DFT results

compound	symmetry	system	theory	average DOS within approximately ±0.2 eV of the Fermi level [states/eV per atom]	average vF [10⁵ m/s]	polycrystalline shear modulus in the Voigt-Reuss-Hill approximation [GPa]	Young's modulus (Voigt–Reuss–Hill average) [GPa]	stiffness matrix element C11 [GPa]	stiffness matrix element C12 [GPa]
Co₃Ta	Pm3̄m	on the lattice of FeCo3	DFT-PBEsol	0.826	2.930	195.9	504.1	574.1	304.0